DFT results

Crystal  Space group  Case  Method  Frequency of the lowest Γ-point optical mode (negative values denote imaginary frequencies) [cm⁻¹]
TiWP2  P-3m1  -  SOGGA  209.7
Y2IrSi  Amm2  -1% uniaxial strain along [001]  HSE06  87.70
Cd3ZnS3Te  R3m  -  HSE06  50.79
GaAlP2  R3m  -  r²SCAN  97.45
L11 PtCu  R-3m  +4.5% biaxial strain in the (11-20) plane, other dimensions held  HSE06  79.48
Ba4Hg2BiAsSb2  Pm  -  GGA-PBEsol  34.78
As2SSe2  R-3m  -3% biaxial strain in the (0001) plane  rVV10  56.43
KLiCu2Br4  I222  +1% uniaxial strain along [010], other dimensions held  GGA-PBEsol  28.45
Ti3S2Te4  P3m1  -  rVV10  20.01
Mo6Mn4CoPd  I4/mmm  on the lattice of V6Mn4CoPd  PET-OMat-S (machine-learned potential)  -60.06
GeInSbSe  P3m1  -  rVV10  37.98
Sn2Ge4SiC  Fmm2  -  HSE06  83.42